DFT results

| crystal | space group | system | theory | work function Φ [eV] |
|---|---|---|---|---|
| Y5InTe4 | I4/m | (001) surface | r2SCAN+rVV10 | 3.3 |